FePt2Ni (P4/mmm) / TM / density of states within about 0.2 eV of the Fermi level 0.743 states/eV per atom / mean Fermi velocity 3.923 10⁵ m/s / spin polarisation near the Fermi level -56.74 % / largest spin moment on one atom 3.199 μB
BaPtAl6 (P4/mmm) / LDA / density of states within about 0.2 eV of the Fermi level 0.315 states/eV per atom
MoZr2Se3Te3 (Cm) / BEEF-vdW (remark: not the ground state) / density of states within about 0.2 eV of the Fermi level 0.432 states/eV per atom / spin polarisation near the Fermi level 48.08 % / largest spin moment on one atom 1.805 μB
CuAg2KO2 (I4/mmm) / WC / density of states within about 0.2 eV of the Fermi level 0.135 states/eV per atom
Ni3Pd (I4/mmm), on the lattice of Pt3Pd / r²SCAN / density of states within about 0.2 eV of the Fermi level 1.515 states/eV per atom / mean Fermi velocity 2.267 10⁵ m/s / spin polarisation near the Fermi level -80.52 % / largest spin moment on one atom 0.999 μB
GaCuRhTi (F-43m), at the lattice parameters of TiRhCuSn / BEEF-vdW / density of states within about 0.2 eV of the Fermi level 0.925 states/eV per atom / mean Fermi velocity 2.548 10⁵ m/s / largest spin moment on one atom 0.000 μB
Sn2Cu2Co (P3m1), at a pressure of 16 GPa / LDA / density of states within about 0.2 eV of the Fermi level 0.359 states/eV per atom
In3Sc (I4/mmm) / HSEsol / density of states within about 0.2 eV of the Fermi level 0.454 states/eV per atom / mean Fermi velocity 8.369 10⁵ m/s
CuW (P4/mmm), at the lattice parameters of WIr / HSE / density of states within about 0.2 eV of the Fermi level 0.440 states/eV per atom / mean Fermi velocity 6.921 10⁵ m/s
ScCaS2 (P4/mmm) / LDA / density of states within about 0.2 eV of the Fermi level 0.368 states/eV per atom / mean Fermi velocity 6.052 10⁵ m/s
ZnPdSb2 (P-3m1) / HSE / density of states within about 0.2 eV of the Fermi level 0.333 states/eV per atom / mean Fermi velocity 6.701 10⁵ m/s
ordered Hf0.5Zr0.5Mn2 (F-43m), +1% strain applied along the [110] axis / r²SCAN / density of states within about 0.2 eV of the Fermi level 0.785 states/eV per atom / spin polarisation near the Fermi level 40.85 % / largest spin moment on one atom 2.362 μB
RuTi3 (Immm), (001) biaxial strain, ε = -1% / LDA / density of states within about 0.2 eV of the Fermi level 1.138 states/eV per atom / mean Fermi velocity 2.669 10⁵ m/s
Al2In2N3Sb (Pm), (100) biaxial strain, ε = +1.5% / GGA-PBEsol / density of states within about 0.2 eV of the Fermi level 0.190 states/eV per atom / energy relative to the unstrained cell 4.209 meV/atom / mean in-plane stress, positive in tension 2.615 GPa
ordered Mg0.5Cd0.5PtIn (P-4m2), (001) biaxial strain, ε = -2% / rMS-RPBEl / density of states within about 0.2 eV of the Fermi level 0.404 states/eV per atom
Al2InP2Sb (P3m1), (0001) biaxial strain, ε = +3.6% / LDA / density of states within about 0.2 eV of the Fermi level 0.079 states/eV per atom / energy relative to the unstrained cell 21.37 meV/atom / mean in-plane stress, positive in tension 3.971 GPa